First-principles data

formula & system & method & remark & result \\
\hline
an isolated pair of neutral Ne and Ta atoms & lowest electronic state found, relative to the separate atoms & scalar-relativistic r²SCAN & not checked against measurements & V(r = 0.25 Å) 6978.1 eV; V(r = 0.3 Å) 4489.9 eV; V(r = 0.35 Å) 2975.1 eV; V(r = 0.4 Å) 2049.3 eV; V(r = 0.45 Å) 1458.6 eV; V(r = 0.5 Å) 1060.4 eV \\
dissociation of adsorbed RhCl(CO)$_2$ into adsorbed Rh(CO)$_2$ and Cl on H-precovered Rh(111) (11.9 H atoms per nm²) & cell cross-section 1.01 nm^2 & RPBE//rev-vdW-DF2 & - & activation energy from the adsorbed reactant 0.17 eV; E$_{TS}$ relative to the gas-phase reactant -1.04 eV; transition-state energy relative to that on the clean surface, both referenced to the gas phase 0.69 eV \\
Si(100)-(2×1) fully covered by NH$_2$–Si–Si–H dimers, all oriented the same way within the row & etch step (*Si)2(*SiH)Si(NH2) + HF(g) + H2O(g) → (*Si)2SiF(NH2) + *SiH2 + H2O(g) (HF breaking the Si-Si dimer bond, with H2O as the proton's relay), supercell cross-section 1.18 nm² & HSE06-D3(BJ)//r²SCAN+rVV10 & r2SCAN+rVV10 missed its lab check on barriers & forward barrier from the adsorbed state 2.10 eV; TS energy relative to isolated reactants 0.86 eV; ΔE‡_rev (adsorbed products → TS) 2.62 eV \\
Ge(100)-(2×1) with two H atoms per dimer, one at each end & surface Ge atom (bonded to 3 Ge, and to Mo of the adsorbate; level with the adsorbate-free surface's top heavy atom) beside the adsorbed product of the step Ge-H* + MoO2Cl2 → Ge-MoO2Cl* + HCl, coverage = 0.78/nm2 & r²SCAN+rVV10 & the product may have lower forms & shortest Ge–Ge bond 2.45 angstrom; longest Ge–Ge bond length 2.50 angstrom; distance from surface Ge to the bonded Mo atom of the adsorbate 2.57 angstrom \\
amorphous multicomponent oxide with In, Ga and Zn cations in a mole ratio of 1:3:2 & Zn atom (bonded to 4 O at 1.95 to 2.05 Å), defect-free quenched configuration #1 & r²SCAN & such values missed their lab check; a learned potential made the glass & nuclear quadrupole coupling constant C_Q of ⁶⁷Zn 20.7 MHz; EFG tensor asymmetry 0.54 \\
a-SiOCN (11 at.% H, Si$_{40}$O$_{40}$N$_{18}$C$_{10}$H$_{14}$ supercell) & reaction Si-O + H2O → Si-OH + H-O of one molecule with one Si-O bond, on average for 3 bonds taken as representative & PBE0-D3(BJ) on r²SCAN+rVV10 geometries & barely checked against measurements; the glass is a bond-switching model; probably about 0.2 eV too low, to judge by coupled cluster on molecules; at some sites the attacked bond doesn't fully break & relative TS energy ΔE$_{TS}$ (w.r.t. the gas-phase reactant and guest-free glass) 1.53 eV; barrier to reaction from the molecule's energetically most favourable state beside the bond 2.12 eV \\
InGaZnO$_4$ (amorphous, quench rate = 3 K/ps) & In atom (bonded to 6 O at 2.09 to 2.25 Å), defect-free quenched configuration #1 & r²SCAN with semicore states & such values missed their lab check, which had only other elements; a learned potential made the glass & nuclear quadrupole interaction constant C_Q(¹¹⁵In) 202 MHz \\
P substituting for Si at the Σ3 (112)[1-10] symmetric tilt grain boundary in fluorite CoSi2 & one solute atom per 1.04 nm² & PBEsol & not checked against measurements & minimum segregation energy over all sites, relative to a substitutional site in bulk CoSi$_2$ (negative if bound) -0.05 eV \\